Calculated properties

Task: estimate the r2SCAN meta-GGA result for MgRhPdZn (space group F-43m).
Answer: nearest neighbours (Mg–Pd) 2.64 Å, nearest neighbours (Mg–Rh) 2.64 Å and nearest neighbours (Rh–Zn) 2.64 Å